Formula; Symmetry; Case; Theory; Remark; Surface formation energy [J/m2]
Ti₆Al₂C; Fm3̄m; (111) slab, slab thickness = 9.4 Å; SevenNet-0 (machine-learned potential); -; 1.6
YMnPdSi₂; I4̄m2; (100) slab, slab thickness = 8.0 Å; optPBE-vdW; doubtful: it includes the strain energy of another functional's geometry; 1.8
KNaRu2O6; C2/c; (001) surface, 13.7 Å film; BEEF-vdW; "not the ground state; doubtful: it includes the strain energy of another functional's geometry"; 0.3
CdTe; Pmmn; (001) surface, 13.8 Å film; r2SCAN meta-GGA; -; 0.4